{"compound": "K2HfH4F2", "space_group": "Amm2, #38", "method": "HSE06 hybrid DFT", "mean electron mass [m_e]": 1.70}
{"compound": "ordered AlP0.125As0.375Sb0.5", "space_group": "R3m, #160", "method": "TPSS", "remark": "doubtful: it includes the strain energy of another functional's geometry", "energy of formation [eV/atom]": -0.28}
{"compound": "ordered Hf2Ge0.5Si0.5", "space_group": "I422, #97", "method": "r2SCAN meta-GGA", "density of states within about 0.2 eV of the Fermi level [states/eV per atom]": 0.366}
{"compound": "Ti2PtCuAl2", "space_group": "P-6m2, #187", "system": "(11-20) surface plane, 8.7 Å thick", "method": "HSE06 hybrid DFT", "density of states within about 0.2 eV of the Fermi level [states/eV per atom]": 0.702}
{"compound": "TiNiAl2", "space_group": "Cmcm", "system": "(001) surface, 9.4 Å film", "method": "r²SCAN+rVV10", "surface energy [J/m2]": 2.53}
{"compound": "LiYbPb", "space_group": "P-6m2, #187", "system": "(11-20) surface plane, 9.7 Å thick", "method": "HSE06 hybrid DFT", "remark": "doubtful: it includes the strain energy of another functional's geometry", "surface energy [J/m2]": 0.78}
{"compound": "WFePt2", "space_group": "P4/mmm", "method": "r2SCAN meta-GGA", "density of states within about 0.4 eV of the Fermi level [states/eV per atom]": 0.530, "spin polarisation near the Fermi level [%]": -26.40, "largest spin moment on one atom [μB]": 3.210}
{"compound": "VMnCoSi", "space_group": "F-43m, #216", "system": "(110) surface plane, 4.0 Å thick", "method": "PBEsol+DMFT", "largest lasting moment of a d shell in the paramagnet [μB]": 0.840, "largest instantaneous moment of a d shell [μB]": 2.164, "mass enhancement of the quasiparticles": 1.668}